DFT results

At the MGGAC level, a neutral vanadium-on-Ru antisite defect in TiV2Ru in F-43m (32-atom host supercell) shows a density of states within about 0.4 eV of the Fermi level of 1.205 states/eV per atom.
At the GGA-PBEsol level, Li3BrI2 in Imm2 shows a lowest optical phonon at the zone centre (negative if imaginary) of 38.80 cm⁻¹.
According to optB86b-vdW, Al substituting for B in Sc2Rh5GaB2 in P4/mbm (1 in 8) (remark: doubtful: it includes the strain energy of another functional's geometry) has a substitution energy of 0.8 eV.
At the DFT-LDA level, LiBH4 in Ama2 shows a theoretical widest gap near the Fermi level of 4.953 eV and a theoretical gap between filled and empty levels of 4.953 eV.
According to TASK, a neutral Sc vacancy (V_Sc) in Sc2IrAl in Fm-3m (32-atom host supercell) has a density of states within about 0.4 eV of the Fermi level of 0.444 states/eV per atom.
At the HSE level, HfRh2Zn in P4/mmm shows a density of states within about 0.4 eV of the Fermi level of 0.142 states/eV per atom.
At the r2SCAN+rVV10 level, a Ge atom occupying a Se lattice site (Ge_Se) in 1T-tin diselenide (site fraction 1/18) (remark: doubtful) shows a substitution energy of 2.6 eV.
According to PET-MAD-S 1.6 (machine-learned potential), a Mg atom occupying an Al lattice site (Mg_Al) in Nb2AlC MAX phase (site fraction 1/8) has a substitution energy of 1.1 eV.
According to GGA-PBEsol, BaPd5Au7 in Imm2 has a bulk modulus of 136 GPa.
According to HSE06+D3(BJ), an Al atom occupying a W lattice site (Al_W) in 2H-tungsten diselenide in P63/mmc (site fraction 1/8) has a theoretical widest gap near the Fermi level of 0.745 eV and a theoretical gap between filled and empty levels of 0.000 eV. Experimentally, WSe2 (P63/mmc) has a band gap of 1.2 eV (n-type).
At the PET-OMat-S (machine-learned potential) level, the (10-11) surface of W7Ni6 in R-3m (4.1 Å film) shows a surface energy of 2.9 J/m2.
At the N12 level, a (001)-oriented film of LaPd4Sn6 (≈10-Å-thick layer, indices in the ordered crystal's lattice basis) shows a work function of 4.1 eV.